Calculated properties

formula	symmetry	case	theory	remark	result
Hf1 O2	P21/c, no. 14	baddeleyite cell with a < b < c and monoclinic angle 100°, compressed in the [001] direction, free to deform laterally and in shear	r²SCAN	the structure may change to another form before the highest stress; past the first instability in r2SCAN	lowest elastic wave modulus when strained 30% in compression -88.9 GPa
C	Fd-3m, no. 227	relaxed [111] tensile loading at a fixed hydrostatic pressure of −2 GPa, stress and strain measured from equilibrium at that pressure	r²SCAN	-	minimum eigenvalue of the acoustic tensor at 12.5% tensile strain 20.8 GPa
O2 Si1	P3121, no. 152	α-quartz polymorph, expanded under negative hydrostatic pressure	r²SCAN	the structure may change to another form before the highest stress	ρv² of the softest acoustic branch in the long-wave limit (mean linear strain ε = 18%) 49.9 GPa
InP	F-43m	under a constant hydrostatic tension of 2 GPa, in tension along [111], other stresses relaxed, stress and strain counted from the hydrostatic state	r²SCAN	-	minimum eigenvalue of the acoustic tensor at 12.5% tensile strain 16.0 GPa
Ir	Fm-3m, no. 225	pulled along [111] under a steady isostatic pressure of 4 GPa, otherwise free to deform, stress and strain zeroed after pressurization	r²SCAN	-	minimum eigenvalue of the acoustic tensor at 5% tensile strain 146.3 GPa; minimum eigenvalue of the acoustic tensor at 7.5% tensile strain 116.8 GPa
Li1 O3 Ta1	R3c, no. 161	LiNbO3-type phase, stretched in the [0001] direction under uniaxial stress conditions	r²SCAN	-	minimum eigenvalue of the acoustic tensor at 10% tensile strain 30.6 GPa; minimum eigenvalue of the acoustic tensor at 12.5% tensile strain 9.0 GPa
Cu	Fm-3m, no. 225	pulled along [111] under a steady isostatic pressure of 4 GPa, otherwise free to deform, stress and strain zeroed after pressurization	r²SCAN	-	minimum eigenvalue of the acoustic tensor at 10% tensile strain 3.8 GPa
Ru	P63/mmc	in uniaxial strain normal to (10-10), lateral lattice held	r²SCAN	past the first instability in r2SCAN	minimum eigenvalue of the acoustic tensor at 15% tensile strain 41.2 GPa
Al2 Au1	Fm-3m, no. 225	CaF2-type, under uniaxial tensile stress along [111]	r²SCAN	-	minimum eigenvalue of the acoustic tensor at 20% tensile strain 10.0 GPa
RuAl	Pm-3m	in shear on (112) along [11-1], other stresses relaxed	r²SCAN	run without spin, though a magnetic state lies lower at the highest stress; past the first instability in r2SCAN	minimum acoustic wave modulus ρv_min² (21% shear strain) 34.2 GPa; minimum acoustic wave modulus ρv_min² (24.5% shear strain) 10.8 GPa
As1 Ga1	F-43m, no. 216	tensile axis ∥ [100], all other σij = 0	r²SCAN	-	minimum eigenvalue of the acoustic tensor at 27.5% tensile strain 5.0 GPa
Si	Fd-3m	in shear on (001) along [100], other stresses relaxed	r²SCAN	past the first instability in r2SCAN	minimum acoustic wave modulus ρv_min² (24.5% shear strain) -2.2 GPa
Al2 O3	R-3c, no. 167	α-Al2O3 structure type, shear plane (0001), shear direction [2-1-10], other σij = 0	r²SCAN	-	minimum acoustic wave modulus ρv_min² (17.5% shear strain) 12.0 GPa
Al	Fm-3m	under a constant hydrostatic tension of 2 GPa, in tension along [100], other stresses relaxed, stress and strain counted from the hydrostatic state	r²SCAN	past the first instability in r2SCAN	minimum eigenvalue of the acoustic tensor at 20% tensile strain 2.2 GPa; minimum eigenvalue of the acoustic tensor at 22.5% tensile strain -0.7 GPa; minimum eigenvalue of the acoustic tensor at 25% tensile strain -2.7 GPa
Mo	Im-3m, no. 229	pulled along [111] under a steady isostatic pressure of 8 GPa, otherwise free to deform, stress and strain zeroed after pressurization	r²SCAN	-	minimum eigenvalue of the acoustic tensor at 22.5% tensile strain 34.6 GPa
Al1 Ni1	Pm-3m, no. 221	tensile axis ∥ [111], all other σij = 0	r²SCAN	past the first instability in r2SCAN	minimum eigenvalue of the acoustic tensor at 15% tensile strain 12.7 GPa; minimum eigenvalue of the acoustic tensor at 17.5% tensile strain 8.7 GPa